{"formula": "NbPtAl(011) surface", "sg": "No. 74", "xc": "DFT-r2SCAN", "specific surface energy [J m⁻²]": 2.33}
{"formula": "Hf3Ge(100) surface", "sg": "No. 86", "xc": "DFT-r2SCAN", "specific surface energy [J m⁻²]": 2.00}